product complex of the gas-phase reaction Hf(CH3O)3Cp + SiF(OH)(OSiH3)2 → Hf(OSiF(OSiH3)2)(CH3O)2Cp + CH3OH, singlet; second reactant: a molecular model of a silanol beside a fluoride; surface modeled: silica by ωB97M-V//ωB97X-D3(BJ) (remark: not checked against measurements) → ΔH(298 K) relative to separated reactants -94.1 kJ/mol
the product complex of the gas-phase ligand exchange TiF4 + AlH3 → TiHF3 + AlH2F, singlet by PW6B95-D3(BJ)//ωB97X-D3(BJ) (remark: not checked against measurements) → ΔH(298 K) relative to separated reactants -107.9 kJ/mol